Al8P7As [Amm2, no. 38], neutral As self-interstitial (As_i), 32 atoms per supercell, pure elements as reference
functional: r²SCAN+D3(BJ)
remark: doubtful
formation enthalpy: 4.12 eV

GaPt6Ba2As [R-3m, no. 166], neutral Ba self-interstitial (Ba_i), 30 atoms per supercell, pure elements as reference
functional: r²SCAN+SOC
remark: doubtful: it includes the strain energy of another functional's geometry
formation enthalpy: 1.55 eV